DFT results

According to Boltzmann equation in the hybrid HSE06, Y2Te3 (space group Fddd) (temperature: 300) has a HSE06-BTE ⟨κ_l⟩ at room temperature of 2.50 W m⁻¹ K⁻¹, a smallest principal value of the HSE06 BTE lattice thermal conductivity tensor at room temperature of 2.42 W m⁻¹ K⁻¹, a HSE06 Boltzmann-transport lattice thermal conductivity anisotropy (highest/lowest direction) at room temperature of 1.09, a mean relative phonon linewidth at room temperature (BTE, HSE06) of 1.15 % and a wave-like tunneling fraction of κ_L at room temperature from the Boltzmann transport equation with HSE06 of 6.83 %. At the DFT-r2SCAN level, CuCdAuSiSe4 (space group I-4) shows a net magnetic moment μ of 0.00 μB per atom. According to Boltzmann equation in r2SCAN+U, Cd2Mn3O8 (space group C2/m) has a relative contribution of phonon coherences to the lattice thermal conductivity at room temperature (BTE, r2SCAN+U) of 3.00 % and an average phonon linewidth-to-frequency ratio at room temperature from the Boltzmann transport equation with r2SCAN+U of 1.10 %. At the r2SCAN+U+rVV10 level, Cu3(OH)2F4 (space group P2_1/c) shows a G-modulus of 34 GPa and an E of 88 GPa. At the r2SCAN+rVV10 level, Ag2S3 (space group Fdd2) shows a density of 4.64 g cm⁻³, a ΔE vs. competing phases of 113 meV/atom and an E_coh of 3.10 eV atom⁻¹. According to r2SCAN+D4, La4Rh2Br3 (space group P-3m1) has a bulk modulus K of 30 GPa. At the the Bethe-Salpeter equation (on r2SCAN's bands) level, HT-LiCoO2 shows a BSE binding energy of the lowest singlet exciton of 1.429 eV, an exciton singlet–triplet splitting of 672.0 meV, a polarization-maximized oscillator strength of the lowest bright excitonic transition of 0.8 per nm³, a total oscillator strength of the lowest bright exciton of 0.27 per nm³, an E(first non-dark singlet) − E(S_1) of 904 meV and a splitting between the lowest singlet and the lowest bright exciton of 904 meV. At the DFT-r2SCAN level, the (210) Sr3Nb5O15 surface (space group P4/mbm) shows a surface energy σ of 1.00 J m-2.